DFT results

compound  symmetry  system  theory  remark  electron effective mass [m0]  experiment
AsF3  P63/mmc  -  rSCAN  -  1.42  -
beta-iron disilicide  -  -2% biaxial strain in the (010) plane  mTASK  doubtful  4.09  -
ZnSc$_{2}$GeN$_{4}$  I$\bar{4}$2m  -  DFT (PBEsol)  -  0.31  -
beta′-molybdic oxide  P2$_{1}$/c  -  r2SCAN meta-GGA  -  0.50  -
Ba$_{3}$CaHf$_{2}$O$_{8}$  P$\bar{3}$m1  -  DFT (PBEsol)  -  0.42  -
rutile stannic oxide  P4$_{2}$/mnm  -2.25% biaxial strain in the (100) plane, other dimensions held  GLLB-SC  -  0.28  unstrained SnO2 (P42/mnm): electron mass 0.3 m_e (density-of-states)
RaAgSF  P4/nmm  -  mBJ  -  0.43  -
SiH$_{8}$  I$\bar{4}$m2  at 1 GPa  MS1  doubtful  0.78  -